* Ge$_{2}$O$_{8}$TaY (I-4), Li$_\text{i}$ (q = 0), 24-atom cell: DD-r2SCANH calculated maximum bandgap in the neighbourhood of the Fermi energy 3.929 eV, calculated HOMO-LUMO gap 0.000 eV, total spin moment per cell 1 μB, highest spin moment of any atom 0.393 μB
* ordered Zr$_{0.25}$Ti$_{0.75}$O$_{2}$ (Cm): DFT (PBEsol) formation energy per atom -3.22 eV atom⁻¹
* Hf$_{5}$N$_{5}$Zr (C2/m), V$_\text{N}$ (q = 0) (site 1 of 3), 33-atom cell: hybrid DFT (HSE06) DOS within ~0.4 eV of E$_{F}$ 0.319 states/eV per atom
* Ni2Ge (P63/mmc), Zn substituting for Ge, 1 in 12: TM (remark: doubtful: it includes the strain energy of another functional's geometry) substitutional energy 0.47 eV
* AsGa$_{3}$InP$_{3}$ (Pm): evGW0@PBEsol calculated maximum bandgap in the neighbourhood of the Fermi energy 1.564 eV, calculated HOMO-LUMO gap 1.564 eV
* Pd$_{3}$Sc$_{2}$Zr(110) (P4/mmm), 6.8 Å film: DFT (r2SCAN) specific surface energy 1.31 J/m^2
* C$_{5}$HfNbTi$_{3}$ (I4mm): DFT (r2SCAN) DOS within ~0.4 eV of E$_{F}$ 0.210 states/eV per atom
* Mg$_{2}$N$_{3}$Ta, (100) film, about 10 Å thick ({11-20} on the underlying hexagonal axes), with Ca for the outermost Mg: TM ionization potential 2.96 eV
* MnNi$_{5}$P (P4/mmm), V$_\text{Mn}$ (q = 0), 28-atom cell: DFT (r2SCAN) DOS within ~0.4 eV of E$_{F}$ 0.746 states/eV per atom, spin polarization around the Fermi energy -11.63 %, total spin moment per cell 14.92 μB, highest spin moment of any atom 3.839 μB
* AgMnSe2 (R3m): HISS (remark: not the ground state) magnetization M 1.00 μ_B/atom
* Hf5TiRh4 (P4/mmm), (110) surface, 9.2 Å film: DFT (PBEsol) specific surface energy 1.79 J/m^2
* C$_{4}$Nb$_{2}$TiW(11-20) (R3m), 7.7 Å film: hybrid DFT (HSE06) (remark: doubtful: it includes the strain energy of another functional's geometry) specific surface energy 3.29 J/m^2
* AgCu$_{9}$(100) (C2/m), 12.1 Å film: EAM (force field) specific surface energy 1.50 J/m^2
* FeGeMn (Pnma): HISS magnetization M 1.94 μ_B/atom
* Co$_{7}$Cu$_{4}$Ni (P3m1): MGGAC DOS within ~0.4 eV of E$_{F}$ 0.661 states/eV per atom, spin polarization around the Fermi energy -55.74 %, highest spin moment of any atom 1.901 μB
* gallium trifluoride, (10-10) film, about 7 Å thick, with Cl for the outermost F: hybrid DFT (HSE06) electron affinity 3.99 eV
* Sb$_{2}$Ti$_{6}$V (P-62m): SCAN+rVV10 DOS within ~0.4 eV of E$_{F}$ 0.970 states/eV per atom
* Au2In2Bi (Cmc21): HISS DOS within ~0.2 eV of E$_{F}$ 0.271 states/eV per atom
* O$_{6}$Os$_{2}$Sr (P-31m): DFT (r2SCAN) C$_{44}$ 40.05 GPa, Poisson's ratio (Voigt–Reuss–Hill average) 0.345, aggregate compressional wave velocity V$_{P}$ 4.527 km/s, transverse elastic wave velocity in the polycrystal 2.202 km/s, elastic Debye temperature θ$_{D}$ 305.5 K
* Ga$_{5}$La$_{6}$Zn(001) (Immm), 7.9 Å film: DFT (PBEsol) average nearest-neighbour interatomic distance 3.162 angstrom, film thickness measured between the outermost atomic centers 5.448 angstrom, shortest interatomic distance d$_{min}$ 3.147 angstrom
* CaZn$_{5}$Zr$_{4}$ (P4/mmm): r2SCAN+SOC (remark: doubtful: it includes the strain energy of another functional's geometry) formation energy per atom -0.29 eV atom⁻¹
* La$_{3}$NZn(11-20) (R-3c), 3.5 Å film: hybrid DFT (HSE06) calculated energy gap 0.00 eV
* NbPt$_{7}$ (P-1): DFT (r2SCAN) DOS within ~0.4 eV of E$_{F}$ 0.765 states/eV per atom
* Rh3Ni2 (I4/mmm), neutral Ni-on-Rh antisite (next to 8 Ni and 4 Rh), 25-atom cell: DFT (PBEsol) (remark: doubtful: the cells may be in different spin or electronic states, so their differences needn't come from the stated change) DOS within ~0.4 eV of E$_{F}$ 1.752 states/eV per atom
* BiMgRb(100) (P4/nmm), 9.9 Å film: HISS calculated energy gap 1.09 eV
* RuNiCuAl2 (I4mm), (110) surface, 4.2 Å film: AM05 (remark: doubtful: it includes the strain energy of another functional's geometry) specific surface energy 2.35 J/m^2
* La$_{2}$MgSi$_{2}$ (P4/mbm): DFT (r2SCAN) DOS within ~0.4 eV of E$_{F}$ 0.359 states/eV per atom
* CoOs3Ga (Cm): MACE-MPA-0 (machine-learned potential) arithmetic mean of the Voigt and Reuss shear moduli 91.25 GPa, Young's modulus (Voigt–Reuss–Hill average) 242.9 GPa, ω$_{max}$(Γ) of the simulation cell 168.0 1/cm, alloy formation enthalpy from the I4/m parent compounds Os$_{4}$Ga and Co$_{4}$Ga 6.024 meV atom⁻¹, Poisson's ratio (Voigt–Reuss–Hill average) 0.331, aggregate compressional wave velocity V$_{P}$ 4.569 km/s
* AsBaCaPSn (Cmc2$_{1}$): DFT (r2SCAN) electron effective mass m* 0.33 m0
* ordered Ta$_{0.5}$Nb$_{2.5}$Ir (P-4m2): DFT (r2SCAN) DOS within ~0.4 eV of E$_{F}$ 0.660 states/eV per atom
* BiCdCl$_{6}$K (P312): mBEEF calculated maximum bandgap in the neighbourhood of the Fermi energy 4.433 eV, calculated HOMO-LUMO gap 4.433 eV
* Se$_{10}$Sn$_{3}$Ta$_{2}$ (P-1), In$_\text{Sn}$ (site 1 of 2), 1 in 6: PET-OMat-S (machine-learned potential) (remark: doubtful: it includes the strain energy of another functional's geometry) substitutional energy -0.01 eV